{"compound": "amorphous In-Zn mixed oxide with a molar In-to-Zn ratio of 2:1", "system": "O atom (bonded to 3 In and 1 Zn at 2.03 to 2.23 Å), undefected host, quenched structure no. 2", "method": "HSE06 on r²SCAN geometries", "remark": "such values missed their lab check; a learned potential made the glass", "¹⁷O NMR quadrupolar coupling parameter C_Q [MHz]": 3.18}
{"compound": "low-density amorphous structure of InGaZnO4 at 5.53 grams per cubic centimetre", "system": "O atom (bonded to 2 In and 1 Ga; 2.60 Å from the defect) at an O vacancy (charge 0; the missing O was bonded to 1 In, 1 Ga and 1 Zn; nearest metals Ga at 1.5 Å, Zn at 1.7 Å, In at 2.1 Å, Ga at 2.8 Å and Ga at 3.3 Å)", "method": "LAK on r²SCAN geometries", "remark": "such values missed their lab check; a learned potential made the glass", "¹⁷O NMR quadrupolar coupling parameter C_Q [MHz]": 5.11}
{"compound": "amorphous mixed oxide of indium, gallium and zinc in the atomic proportions 2:1:1", "system": "O atom (neighbours Zn at 2.01 Å (which has 4 O), In at 2.08 Å (5 O), In at 2.09 Å (5 O); 2.56 Å from the defect) at an O vacancy holding one H (charge +1; as H on metal; the missing O was bonded to 1 In and 2 Ga; nearest metals Ga at 1.8 Å, In at 2.0 Å, Ga at 2.7 Å, Zn at 3.2 Å and In at 3.3 Å)", "method": "LAK on r²SCAN geometries", "remark": "such values missed their lab check; a learned potential made the glass", "¹⁷O NMR quadrupolar coupling parameter C_Q [MHz]": 3.45, "quadrupolar asymmetry": 0.61}
{"compound": "amorphous In-Zn oxide (In:Zn = 1:1)", "system": "O atom (bonded to 2 In and 2 Zn; 2.99 Å from the defect) at an O vacancy (charge +2; the missing O was bonded to 3 In and 1 Zn; nearest metals Zn at 2.1 Å, In at 2.2 Å, In at 2.5 Å, In at 2.7 Å and Zn at 3.4 Å)", "method": "HSE06 on r²SCAN geometries", "remark": "such values missed their lab check; a learned potential made the glass", "¹⁷O NMR quadrupolar coupling parameter C_Q [MHz]": 1.52}